{"compound": "Li4Ni3Fe(PO4)4", "space_group": "Pm, #6", "method": "r2SCAN+U", "ΔH_f [eV atom⁻¹]": -2.29}
{"compound": "Zr2RhCu", "space_group": "Fm-3m", "method": "r2SCAN+rVV10", "V/N [A^3/atom]": 17.4}